Calculated properties

Within PET-MAD-S 1.6 (machine-learned potential), monoclinic Lu6O3N2 (space group C2/m) is found to have a cell volume per atom of 14.5 Å³ per atom.

Within rVV10, bromoform (CHBr3) (space group P63) (at 2 GPa) is found to have a cell volume per atom of 20.8 Å³ per atom.

orthorhombic CaSmCrO4 (space group Cmc2_1) was studied in PBE+U, where its cell volume per atom equals 12.8 Å³ per atom.

cubic Ti2Co (space group Fd-3m) was studied in DFT-PBEsol, where its cell volume per atom equals 14.1 Å³ per atom.